Computed values

DFT-r2SCAN gives Mg2Zr2NiPtZn2 in P-4m2, No. 115 (remark: metallic, and in good metals electrons carry most of the heat) a ratio of bulk to shear moduli (K/G) of 2.44, a longitudinal wave velocity of 4.87 km/s, a shear wave velocity of 2.51 km/s, an average sound velocity of 2.81 km/s, a θ_Debye of 328 K and a κ_L,min of 0.84 W/m·K.
DFT-r2SCAN predicts that Zn3Ga3Sn in P6_3/mmc, No. 194 has a Bader volume averaged over Zn sites of 16.1 Å³, a Bader volume averaged over Ga sites of 18.8 Å³ and a Bader volume averaged over Sn sites of 24.6 Å³.